crystal & symmetry & system & theory & remark & result \\
\hline
GaAlTe3 & R32 & - & DFT-LDA & - & average volume per atom 26.1 Å³ per atom \\
PbZnSSe & #156 & - & r2SCANh & - & calculated bandgap energy 2.18 eV \\
YRuCu & #74 & -2% isotropic strain within the (001) plane & HSE & - & D(E) averaged from about 0.2 eV below to about 0.2 eV above EF 0.422 states/eV per atom; strain energy Es 9.467 meV per atom; avg. in-plane stress (+ = tension) -4.618 GPa \\
Sn7Si & #215 & - & HSE & doubtful: it includes the strain energy of another functional's geometry & ΔEf 0.06 eV/atom \\
Ca4GeSe5 & #79 & - & vdW-DF2 & - & average volume per atom 27.7 Å³ per atom \\
ZrAu3 & #194 & - & GGA-PBEsol & - & frequency of the lowest Γ-point optical mode (negative values denote imaginary frequencies) 36.66 cm-1; phonon-limited in-plane resistivity ρab at room temperature 38.88 micro-ohm cm; ρph(300 K) along c 64.71 micro-ohm cm; electron-phonon coupling strength λ 0.747; mean free path of electrons at room temperature 3.322 nm \\
full-Heusler ScCo2Sn & - & - & r²SCAN & without LO-TO splitting & top zone-centre optical mode 265 cm-1 \\
BaAu3Ag2 & P6/mmm & - & TM & - & D(E) averaged from about 0.2 eV below to about 0.2 eV above EF 0.466 states/eV per atom \\
Mg3ZnSn2O8 & #164 & - & GGA-PBEsol & - & average volume per atom 12.0 Å³ per atom \\
ε-Mn4N & - & ε_[001] = +0.5%, uniaxial & r²SCAN & without LO-TO splitting & top zone-centre optical mode 573 cm-1 \\
Ga3AlPAs3 & #38 & - & GGA-PBEsol & - & frequency of the lowest Γ-point optical mode (negative values denote imaginary frequencies) 59.25 cm-1; isotropic average of the lattice thermal conductivity tensor at room temperature 32.31 W/(m K); isotopically pure lattice thermal conductivity κ_pure at room temperature, averaged over x, y and z 32.87 W/(m K) \\
ScClI2 & #12 & - & PET-MAD-S 1.6+D3(BJ) (machine-learned potential) & - & bulk elastic modulus 12 GPa \\